| crystal | space group | method | remark | mixing enthalpy with respect to I-4m2 LuSi2NbO8 and I-4m2 LuSi2TaO8 [meV per atom] |
|---|---|---|---|---|
| Lu2Si4TaNbO16 | P-4m2, no. 115 | r2SCAN | doubtful: it includes the strain energy of another functional's geometry | 0.052 |